Calculated properties

We ran r2SCAN on P on a Ni site at the Σ9 (221)[1-10] symmetric tilt grain boundary of CsCl-structured NiAl (substitutional at a Ni site 1.3 Å from the GB plane, one solute per 0.74 nm²) (remark: not checked against measurements) and found that its segregation energy from a substitutional site in bulk NiAl (negative if bound) is -1.77 eV.